Computed values

HfWO₅ (space group Pm, no. 6)
functional: RPBE
formation energy: -2.60 eV per atom

Pb₄Sn₃S₅Se₂ (space group R3m, no. 160)
functional: PET-MAD-S 1.6 (machine-learned potential)
formation energy: -0.58 eV per atom

Y₃Co₂Sn₅Ge₂ (space group Cmmm, no. 65)
functional: DFT (PBE)
formation energy: -0.49 eV per atom

Zn₃Ge₃P₄F₄ (space group Imm2, no. 44)
functional: DFT (PBE)
formation energy: -0.72 eV per atom

Sb3Se2 (space group P-421m)
functional: AM05
remark: doubtful: it includes the strain energy of another functional's geometry
formation energy: 0.05 eV per atom

Nb3V3S8 (space group Pm)
functional: WC
remark: doubtful: it includes the strain energy of another functional's geometry
formation energy: -1.24 eV per atom

KLaF₄ (space group P6̄m2, no. 187)
functional: PBE+D3(BJ)
formation energy: -3.84 eV per atom

BaSnCO (space group P3m1, no. 156)
functional: SCAN
remark: doubtful: it includes the strain energy of another functional's geometry
formation energy: -0.73 eV per atom

scheelite-type LuVO₄ (space group I4₁/a, no. 88)
functional: DFT (PBEsol)
formation energy: -3.05 eV per atom

HfTa₂NbN₄ (space group P3m1, no. 156)
functional: rev-vdW-DF2
remark: doubtful: it includes the strain energy of another functional's geometry
formation energy: -1.01 eV per atom

ScSbSe₂Te (space group R3m, no. 160)
functional: optB88-vdW
formation energy: -1.01 eV per atom

GePb3C4 (space group Pmm2)
functional: DFT-LDA
remark: doubtful: it includes the strain energy of another functional's geometry
formation energy: 0.96 eV per atom

NaCl (space group P6₃/mmc, no. 194)
functional: DFT (PBE)
formation energy: -1.77 eV per atom
expt.: NaCl (NaCl type, Fm-3m): formation enthalpy = -413 kJ/mol (298 K)

Ni₃AuInBi (space group P3m1, no. 156)
functional: LAK
remark: doubtful: it includes the strain energy of another functional's geometry
formation energy: 0.26 eV per atom

TiSiO₄ (space group P2, no. 3)
functional: DFT (PBE)
formation energy: -2.91 eV per atom

BAl₂NP₂ (space group P3m1, no. 156)
functional: PET-MAD-S 1.6+D3(BJ) (machine-learned potential)
formation energy: -0.60 eV per atom